- SrHgAs2O7 [P-1], S substituting for O (site 3 of 7), 7.14% S: HSE06 calculated widest gap near the Fermi level 2.725 eV, calculated gap between filled and empty levels 2.725 eV
- BaMo2F8 [Immm, #71], neutral F vacancy defect (site 1 of 3), calculated in a cell of 33 atoms: mBEEF (remark: not the ground state) net spin moment of the cell 19 μB, largest spin moment on one atom 2.842 μB
- PdAuAl4 [P4/mmm], (101) surface, 6.9 Å film: HSE06 calculated band gap 0.00 eV
- La6Co2Pd, (11-20) slab, ~14 Å slab cut parallel to the {10-10} planes of the hexagonal parent structure: r2SCAN work function 2.60 eV
- BaPbHgO2Br2 [Cm], neutral Br-on-Pb antisite, 28-atom cell, from the pure elements: AM05 (remark: doubtful: it includes the strain energy of another functional's geometry) formation energy 3.85 eV
- RuRh8 [I4/mmm]: r2SCAN lattice constant a 8.059 Å, lattice constant c 3.794 Å, density 12.46 g/cm³, mean distance to the nearest neighbour 2.657 Å, shortest distance between two atoms 2.642 Å
- V3Au2 [I4/mmm], (110) surface, 4.3 Å film: HISS (remark: doubtful: it includes the strain energy of another functional's geometry) surface energy 1.65 J/m²
- Co3Sn7 [Im-3m]: r2SCAN density of states within about 0.4 eV of the Fermi level 0.417 states/eV per atom